{"compound": "ordered BeCl1.5I0.5", "space_group": "#8", "method": "r2SCAN+D3(BJ)", "lattice parameter a [angstrom]": 11.77, "lattice parameter b [angstrom]": 5.371, "lattice constant c [angstrom]": 5.504}
{"compound": "Be4KAs3", "space_group": "#123", "system": "neutral beryllium vacancy, supercell of 32 atoms", "method": "WC", "remark": "doubtful", "calculated maximum gap around the Fermi energy [eV]": 0.419}
{"compound": "Au8Ge", "space_group": "#139", "system": "(110) surface, d_slab = 6.2 Å", "method": "EV93", "remark": "doubtful", "average DOS within approximately ±0.2 eV of the Fermi level [states/eV per atom]": 0.401}
{"compound": "MgSc2Fe", "space_group": "P4/mmm", "system": "(110) surface, 8.8 Å film", "method": "LDA", "average DOS within approximately ±0.2 eV of the Fermi level [states/eV per atom]": 1.132}
{"compound": "InBi3Se6", "space_group": "#36", "method": "SCAN+rVV10", "hole conductivity effective mass (directional harmonic mean) [mₑ]": 0.465}
{"compound": "Sc3La2", "space_group": "#166", "system": "(11-20) surface, d_slab = 6.8 Å", "method": "HSE06", "average DOS within approximately ±0.2 eV of the Fermi level [states/eV per atom]": 0.987}
{"compound": "MoTi", "space_group": "#59", "system": "(010) surface, d_slab = 14.1 Å", "method": "r²SCAN", "⟨dNN⟩ [angstrom]": 2.619, "z_max − z_min of the slab's atomic positions [angstrom]": 12.57, "minimum atomic pair distance r_min [angstrom]": 2.402}
{"compound": "TaNbCo", "space_group": "Fmmm", "system": "(110) surface, 6.4 Å film", "method": "MACE-MPA-0 (machine-learned potential)", "specific surface energy [J/m²]": 2.48}
{"compound": "AlRh8", "space_group": "#139", "system": "(110) surface, d_slab = 11.3 Å", "method": "r2SCAN+D3(BJ)", "remark": "doubtful: it includes the strain energy of another functional's geometry", "specific surface energy [J/m²]": 2.85}
{"compound": "RbCl", "space_group": "#160", "system": "sulfur-for-chlorine substitution (site 2 of 2), 1-in-14 replacement", "method": "HSE06", "substitution energy [eV]": 3.31}
{"compound": "La3CaTe4", "space_group": "#65", "system": "neutral tellurium vacancy (next to 1 Ca and 5 La), 32-atom supercell, elemental reference states", "method": "MACE-MPA-0 (machine-learned potential)", "ΔEf [eV]": 3.99}
{"compound": "ordered ZrS0.5Se1.25Te0.25", "space_group": "#156", "method": "HSE06+D3(BJ)", "average DOS within approximately ±0.4 eV of the Fermi level [states/eV per atom]": 0.156}